| Crystal | Space group | Theory | Result | expt. |
|---|---|---|---|---|
| Lu<sub>5</sub>Ir<sub>3</sub> | P6<sub>3</sub>/mcm | PBE | ρ<sub>calc</sub> 13.68 g/cc; crystal binding energy relative to isolated atoms 6.16 eV atom⁻¹; Fermi-level density of states 0.50 per eV per atom | - |
| Lu<sub>2</sub>S<sub>3</sub> | Pnma | PBE | ρ<sub>calc</sub> 5.97 g/cc; energy relative to the most stable decomposition products 28 meV atom⁻¹; crystal binding energy relative to isolated atoms 5.51 eV atom⁻¹ | Lu2S3 (rhombohedral, R-3c): density 6.26 g/cm³ (298 K) |